At the r²SCAN level, Rb2CuAuC4 in P4/mmm (3 + 3 superlattice) shows a calculated bandgap of 1.99 eV.